crystal & method & smallest bond length between Al of the adsorbate and Ti of the surface [Å] & minimum Al(ads)-Al(surf) bond distance [Å] & smallest bond length between F of the adsorbate and Al of the surface [Å] & Al–C bond length in the adsorbate [Å] & r$_{max}$(C–C), adsorbate-internal bonds [Å] & Al–F bond length in the adsorbate [Å] \\
\hline
Al(CH3CH(CH2)CH3)F2 adsorbed on Al-terminated Al3Ti(110) & rev-vdW-DF2 & 2.85 & 2.85 & 1.88 & 1.98 & 1.54 & 1.87 \\